{"compound": "initially bare Ag(100), after adsorbing 6.0 O per nm²", "system": "reaction 1/2 O2(g) → O(surface), 1.33 nm² cell", "method": "RPBE//r2SCAN+rVV10", "remark": "r2SCAN+rVV10 missed its lab check", "integral reaction energy at this coverage, averaged from zero coverage [eV]": -0.15, "mean ΔE_rxn from 3.0 nm⁻² up to this coverage [eV]": 0.04}
{"compound": "initially bare ZrN(100), after adsorbing 7.2 I per nm²", "system": "reaction 1/2 I2(g) → I(surface), 0.84 nm² cell", "method": "r2SCAN+rVV10", "remark": "not checked against measurements", "integral reaction energy at this coverage, averaged from zero coverage [eV]": -2.09, "mean ΔE_rxn from 4.8 nm⁻² up to this coverage [eV]": -1.26}
{"compound": "clean Ru(10-10) surface after uptake of 4.4 H atoms/nm²", "system": "reaction H(g) → H(surface), 0.92 nm² cell", "method": "rev-vdW-DF2//r2SCAN+rVV10", "remark": "r2SCAN+rVV10 missed its lab check; its electronic state is in doubt; r2SCAN+rVV10's magnetism here may be an artefact", "integral reaction energy at this coverage, averaged from zero coverage [eV]": -2.99}
{"compound": "Ge(110), with one H on each top Ge atom, after adsorbing 4.4 O per nm²", "system": "reaction O(g) → O(surface), 1.36 nm² cell", "method": "rev-vdW-DF2//r2SCAN+rVV10", "remark": "r2SCAN+rVV10 missed its lab check on metals", "integral reaction energy at this coverage, averaged from zero coverage [eV]": -5.82}